Computed values

PET-OMat-S+D3(BJ) (machine-learned potential) run on ZnSbI (Cmcm, no. 63), neutral I_Zn center, 30-atom cell, from the pure elements finished: formation energy = 1.3 eV
HSEsol run on Sr4SiGe3F4 (Pm, no. 6) (remark: doubtful: it includes the strain energy of another functional's geometry) finished: energy of mixing from SrGeF and SrSiF in the R-3m structure = 1.570 meV/atom
vdW-DF-cx run on C15 NbCr2 (Fd-3m), Cu substituting for Nb, 1 in 8 (remark: doubtful: it includes the strain energy of another functional's geometry) finished: substitution energy = 1.1 eV
HSE06+D3(BJ) run on NbMo3S3Se5 (Cm), Bi substituting for Se (site 3 of 5), 1 in 10 finished: substitution energy = 2.2 eV
TASK run on tetragonal SrTiO3 (I4/mcm), Gd substituting for Ti, 1 in 8 finished: net spin moment of the cell = 6 μB, largest spin moment on one atom = 6.611 μB
DFT-HSE06 run on RuPS (P2_1/c, no. 14), (100) facet, 10.7 Å film finished: ionization energy = 5.6 eV
DFT-r2SCAN run on Pt3Pd2Zn4 (P-3m1, no. 164), (0001) facet, 8.0 Å film finished: mean distance to the nearest neighbour = 2.507 Å, distance between the film's outermost nuclei = 6.469 Å, shortest distance between two atoms = 2.447 Å
DFT-r2SCAN run on SrPd2Si2 (I4/mmm), (100) surface, 8.5 Å film finished: surface energy = 1.1 J/m²
MS-B86bl run on CsHgFCl2 (P2_1/m, no. 11), (010) facet, 9.0 Å film (remark: doubtful: it includes the strain energy of another functional's geometry) finished: surface energy = 0.0 J/m²
vdW-DF2 run on SnGe7 (Pm), P substituting for Ge (site 14 of 14), 7.14% P finished: density of states within about 0.4 eV of the Fermi level = 0.200 states/eV per atom
DFT-HSE06 run on fluorite-type PtSn2 (Fm-3m), Co substituting for Pt, 1 in 8 (remark: doubtful: it includes the strain energy of another functional's geometry) finished: substitution energy = 1.9 eV
DFT (LDA) run on CaI2 (R-3m, no. 166) finished: theoretical band gap = 3.4 eV; vs lab value: CaI2 (P-3m1): band gap 6.0 eV
DFT-PBEsol run on PtAu3In2 (C2/m) finished: density of states within about 0.4 eV of the Fermi level = 0.321 states/eV per atom
TM run on Sr2SnO4 (P42/ncm), V substituting for Sn, 1 in 4 finished: net spin moment of the cell = 1 μB, largest spin moment on one atom = 0.926 μB
r2SCAN+D3(BJ)-ATM run on Pd5Ag4Zn (P4/mmm, no. 123) finished: theoretical band gap = 0.0 eV
DFT-HSE06 run on Nb2Rh3Zn (P4/mmm, no. 123), (110) facet, 6.1 Å film finished: work function = 4.5 eV